- monoclinic CaSr₂Ra₃Se₃Te₃ [#8]: r2SCAN meta-GGA mass per unit volume 5.520 g/cm3, ⟨dNN⟩ 3.246 angstrom, unit cell dimension a 8.206 angstrom, unit-cell edge length b 14.21 angstrom, unit cell dimension c 8.273 angstrom, interaxial angle β in the conventional cell 109.3 °